Computed values

reduced-density amorphous InGaZnO4 (ρ = 5.53 g cm⁻³), In atom (bonded to 5 O; to 6 O without the defect; 2.62 Å from the defect) at an O vacancy (charge +2; the missing O was bonded to 2 In and 2 Ga; nearest metals In at 2.3 Å, Ga at 2.5 Å, In at 2.6 Å, Ga at 3.0 Å and Ga at 3.3 Å) by HSE06 on r²SCAN geometries (remark: such values missed their lab check, which had only other elements; a learned potential made the glass) -> QCC C_Q for In-115 151 MHz